Simulation summary

When oxygen on a monolayer of Rh on Au(111) is calculated with PET-MAD (a learned potential), the ΔE_ads(O, θ = 1/4 ML) is -4.08 eV, the ΔE_ads(O, 1/4 → 1/2 ML) is -3.43 eV, the differential O adsorption energy from 1/2 to 1 ML is -2.63 eV and the ν⊥(O) at 1/4 ML is 389 cm^-1.
We ran PET-MAD (a learned potential) on a Σ11(332) grain boundary in Cu with S in hole 1 and found that its grain boundary segregation energy per defect is 0.15 eV and its grain-boundary free volume is 0.657 angstrom.
When B for Si in plane 3 (site 2, with 4 Si as neighbours) at a contact of amorphous Ti0.50Si0.50 on Si, sample 22 is calculated with DFT (r2SCAN), the change in volume relative to the undoped structure is -10.3 Å3, the energy left over after taking out the dopant atom is 0.0010 eV and the magnitude of the residual volume change ΔV_res after dopant removal is 0.016 Å3.
We ran HSE06+SOC on interstitial Se in the amorphous film of an a-Ti0.50(Si,Ge)0.50/Si0.5Ge0.5 contact (site 1, 1 Ti, 4 Ge and 4 Si neighbors, sample 3) and found that its segregation energy with respect to a bulk site is -1.83 eV and its change in electron Schottky barrier height is 0.015 eV.
We ran the mean of r2SCAN and BEEF-vdW on oxygen on a monolayer of W on Pd(111) and found that its ΔE_ads(O, θ = 1/4 ML) is -3.96 eV and its energy cost of switching the first and second atomic layers with O on the surface is 0.91 eV/atom.
We ran LDA (VASP, on a learned potential's structure) on a Σ19 grain boundary on the (331) plane of iridium with phosphorus in interstitial hole 1 and found that its grain boundary segregation energy per defect is -2.26 eV and its EGB is -0.61 J/m^2.
We ran ωB97M-V (Psi4) on the insertion of SiH(OCH3) into the H3Si–OH bond and found that its precursor complex binding energy is 32.86 kJ/mol.
When P_Si in the film at the a-Y0.33Si0.67/Si interface (sample 4, site 3, neighbors: 3 Y, 3 Si) is calculated with r2SCAN (our DFT code, on VASP's structure), the segregation energy with respect to a bulk site is -1.13 eV and the change in electron Schottky barrier height is 0.073 eV.
When oxygen on a monolayer of Mo on Au(111) is calculated with BEEF-vdW (Quantum ESPRESSO, free layers: 2, k points: 12, layers: 4), the ΔE_ads(O, θ = 1/4 ML) is -4.65 eV.
We ran r2SCAN (VASP, unrelaxed, k points: 4) on P substituting for Si in atomic plane 3 of the interface between amorphous Ti0.33(Si,Ge)0.67 and Si0.5Ge0.5 (site 1, coordinated by 1 Ge and 3 Si, sample 3) and found that its segregation energy with respect to a bulk site is -0.69 eV and its change in electron Schottky barrier height is -0.710 eV.
We ran HSE06 (VASP, on a learned potential's structure, mesh: 2) on an elementary silicon diffusion step along the O–Si⁴⁺–O linkage in model A of the Si(110)–SiO2 boundary with -0.1% applied strain (around site 8, Si–O–Si = 129° and 153°) and found that its E_form vs. the atom in crystalline Si is 3.78 eV.
We ran the mean of r2SCAN and BEEF-vdW on oxygen on a monolayer of Mo on Pd on Pt(111) and found that its ΔE_ads(O, θ = 1/4 ML) is -4.16 eV, its ΔE_ads(O, 1/4 → 1/2 ML) is -4.12 eV and its energy cost of switching the first and second atomic layers with O on the surface is 0.64 eV/atom.
We ran r2SCAN (VASP, relaxed) on Sn for Si in plane 1 (site 1, with 3 Ti and 3 Si as neighbours) at a contact of amorphous Ti0.50Si0.50 on Si, sample 7 and found that its segregation energy with respect to a bulk site is -0.46 eV, its change in electron Schottky barrier height is -0.037 eV and its change in volume relative to the undoped structure is 8.12 Å3.
We ran PET-MAD (a learned potential) on a Σ3(111) Mo bicrystal with O inserted at grain-boundary interstitial site 2 (2× supercell) and found that its grain boundary segregation energy per defect is -2.13 eV and its grain-boundary free volume is 0.317 angstrom.
When P for Ge in plane 3 (site 1, with 4 Ge as neighbours) at a contact of amorphous Ti0.50Ge0.50 on Ge, sample 1 is calculated with DFT (r2SCAN), the change in volume relative to the undoped structure is -0.234 Å3, the energy left over after taking out the dopant atom is 0.00023 eV and the magnitude of the residual volume change ΔV_res after dopant removal is 0.28 Å3.
We ran DFT (r2SCAN) on a Σ5(310) grain boundary in Mo with its tight atom taken out, in a 2-fold cell and found that its grain boundary segregation energy per defect is -1.35 eV, its EGB is 2.693 J/m^2 and its grain-boundary free volume is 0.424 angstrom.